DFT results

compound, case, theory, remark, Ta 4f binding energy minus that of tantalum substituting for hafnium in charge state +1 [eV]
baddeleyite-type hafnium dioxide, "Ta–H defect pair (Ta_Hf–H_i), charge 0, atom: Ta with 1 H at 1.73 Å and 7 O at 1.97 to 2.29 Å, part of the defect", HSE06 ΔSCF on r2SCAN geometries, "such values missed their lab check, which had only other elements; the frozen core may make Ta's shifts 10 to 20% too large", -1.27